ZrTiSi2 in Amm2 was studied in r2SCAN+rVV10, where its volume equals 16.2 Å³ per atom. GaVO4 in I-4 was studied in GAM (remark: doubtful), where its directional harmonic mean hole mass ⟨1/m_h*⟩⁻¹ equals 4.816 m₀. chalcopyrite ZnGeSb2 was studied in hybrid DFT (HSE06) (remark: without LO-TO splitting), where its highest optical phonon frequency at Γ equals 233 1/cm. Within rVV10, WF5 in C2/c ((001) biaxial strain, ε_∥ = +2.4%, ε_⊥ = 0) is found to have an average DOS within approximately ±0.4 eV of the Fermi level of 0.584 states/eV per atom, a strain energy E_s of 1.575 meV atom⁻¹ and a ⟨σ_∥⟩ (tension positive) of 0.682 GPa. CsKLa2O4 in P-6m2 was studied in DFT (r2SCAN), where its heat of formation equals -2.88 eV atom⁻¹. Within LAK, MoPAs in Cmc21 ((001) plane strained biaxially by -1.5%) is found to have an average DOS within approximately ±0.2 eV of the Fermi level of 0.140 states/eV per atom. Within HSE12s, GeZr4S3Se7 in P3m1 (in the HfZr4S3Se7 lattice) is found to have a calculated band gap E_g of 0.33 eV. Sr2OsO6 in P-3 was studied in DFT-PBEsol, where its C44 equals 21.14 GPa, its polycrystalline Poisson's ratio ν (Hill average) equals 0.324, its longitudinal acoustic velocity (polycrystalline average) equals 4.521 km/s, its transverse elastic wave velocity in the polycrystal equals 2.305 km/s and its θ_D^el equals 332.0 K. Ca3MgO4 in Cmmm (uniaxial strain ∥ [001]: +1.6%) was studied in DFT (r2SCAN), where its strain energy E_s equals 1.943 meV atom⁻¹ and its applied uniaxial stress (σ > 0 for tension) equals 3.038 GPa. TiTaMg2 in P4/mmm was studied in r2SCAN+rVV10, where its average DOS within approximately ±0.2 eV of the Fermi level equals 0.826 states/eV per atom, its average Fermi velocity equals 3.409 10⁵ m/s, its electron spin polarization in an energy window around E_F equals 6.13 % and its largest local spin magnetic moment μ_spin equals 1.100 μB. Mo4W5 in P-3m1 (+4.5% shear strain between [1-100] and [0001]) was studied in optB88-vdW (remark: doubtful), where its strain energy E_s equals 14.92 meV atom⁻¹. Within WC, PtTe5 in Cmmm (at 1.5 GPa) is found to have a calculated band gap E_g of 0.00 eV. Within hybrid DFT (HSE06), AuAgCl6 in R-3 ((0001) plane strained biaxially by -1%) is found to have a calculated band gap E_g of 1.57 eV. Within N12, SnGe3STe3 in Pm (remark: doubtful: the gap is so narrow that the bands may be crossed or inverted) is found to have a calculated minimum vertical band gap of 0.173 eV. GePbSi2C3Sn in Cm was studied in HSEsol, where its volume equals 15.4 Å³ per atom. Within hybrid DFT (HSE06), Cs2SrCaI2Br4 in I4/mmm (on the lattice of Cs2SrMnI2Br4) is found to have a calculated minimum vertical band gap of 5.321 eV.